Compound & System & Functional & Remark & Result \\
\hline
amorphous phase of In-Ga-Zn-O with 1:1:4 cation stoichiometry & O atom (neighbours Ga at 1.81 Å (which has 3 O), Zn at 2.02 Å (5 O), In at 2.14 Å (5 O); 2.98 Å from the defect) at an O vacancy (charge +1; the missing O was bonded to 2 Ga and 1 Zn; nearest metals Ga at 1.6 Å, Zn at 1.8 Å, Ga at 2.0 Å, Ga at 3.3 Å and Ga at 3.4 Å) & DFT-r2SCAN & not checked against measurements; a learned potential made the glass; it may ionize in a larger cell; this form is never the stable one in HSE06 & isotropic ¹⁷O hyperfine coupling -32.4 MHz; principal ¹⁷O hyperfine value (smallest in size) -20.9 MHz; principal ¹⁷O hyperfine value (middle in size) -21.0 MHz; principal ¹⁷O hyperfine value (largest in size) -55.2 MHz \\
bare NiSi(010), in the setting Pnma, whose b is the shortest axis & O atom (bonded to S, and to Si of the surface) of intact adsorbed SOCl2, coverage 0.89 per nm² & RPBE ΔSCF on r2SCAN+rVV10 geometries & its lab check passed, but had no case like this; the thin slab distorts; the surface is metastable, as it has a lower form; at best metastable, as a reacted form is lower & core-level O 1s binding energy (from the Fermi level, calibrated to one measured line) 532.08 eV \\